Compound, Space group, Theory, Remark, Result
platinum tin niobium selenide PtSnNb2Se8, "P3m1, No. 156", rev-vdW-DF2, -, volume 23.0 Å³ per atom
GeSi4C4Sn, "P3m1, No. 156", MACE-MPA-0 (machine-learned potential), doubtful: it relaxed to a cell whose proportions differ from the given one's by over 8%, lowest optical phonon at the zone centre (negative if imaginary) 56.03 cm⁻¹